Calculated properties

Compound  Functional  Remark  ΔG_ads (harmonic approximation, 200 °C, 10 Pa) [eV]  ΔG_ads (harmonic approximation, 300 °C, 10 Pa) [eV]  ΔG_ads (harmonic approximation, 400 °C, 10 Pa) [eV]
BI3/Mo(110)  r²SCAN+rVV10//rev-vdW-DF2  the same calculation in rev-vdW-DF2 missed its lab check on binding energies; some starts fell apart, so it may be short-lived  -0.42  -0.16  0.09
Al(CH3)2Cl/Ru(0001)  rev-vdW-DF2  this method missed its lab check on binding energies; some starts fell apart, so it may be short-lived  -0.49  -0.20  0.08
CH2CHCCH on the Mo/Si-terminated (110) surface of tetragonal MoSi2  optB88-vdW//rev-vdW-DF2  the same calculation in rev-vdW-DF2 missed its lab check on binding energies  -1.70  -1.39  -1.07
SiClF3 adsorbed on Si-terminated C54-TiSi2(111)  optB88-vdW//rev-vdW-DF2  the same calculation in rev-vdW-DF2 missed its lab check on binding energies  0.82  1.05  1.27
CH3CH(CH3)NH2/Rh(111)  rev-vdW-DF2  this method missed its lab check on binding energies  -0.15  0.11  0.36